First-principles data

crystal, system, method, remark, "binding energy of the Ru 3d5/2 photoemission line (zero at the Fermi level, calibrated using one measured line) [eV]", ΔBE(Ru 3d5/2) vs. the substrate peak [eV]
clean (0001) surface of ruthenium, "surface Ru atom (bonded to H and 9 Ru, and to As of the adsorbate; 0.1 Å above the adsorbate-free surface's top heavy atom; one of 3 alike) beside reacted AsH3 (split into As (on Ru) and 3 × H (on Ru)), adsorbate coverage of 0.99 per nm²", PBEsol ΔSCF on r²SCAN+rVV10 geometries, "its lab check passed, but had no case like this; other products may be lower", 279.71, -0.28